| Compound | Symmetry | Case | Theory | on-site spring constant k_min of manganese in the most compliant direction [eV/Å²] | Mn self-force constant in the principal direction of intermediate stiffness [eV/Å²] | on-site force constant of Mn along the stiffest direction [eV/Å²] |
|---|---|---|---|---|---|---|
| 4H-SiC | P63mc | interstitial Mn, 4H polytype, charge +1 | HSE06 | 23.8 | 32.2 | 32.2 |